First-principles data

- In4GeBi2S in I-42m, #121: DFT (PBEsol) lowest optical phonon frequency at Γ (imaginary shown as negative) 27.79 1/cm
- MgCd2S3 in P3m1, #156, +1.2% biaxial strain in the (0001) plane: PET-OMAD-S (machine-learned potential) κl,avg (300 K) 9.849 W/m-K, in-plane (⊥ c) lattice thermal conductivity at 300 K 11.33 W/m-K, phonon thermal conductivity along the c-axis at 300 K 6.884 W/m-K, lattice thermal conductivity (κxx + κyy + κzz)/3 at 300 K with one isotope per element 10.16 W/m-K
- In2GaAlSbAs2P in Cm, #8: r2SCAN+D3(BJ) me* 0.06 m_0
- MgCd3SeTe2S in Pm: hybrid DFT (HSE06) calculated electronic band gap 1.22 eV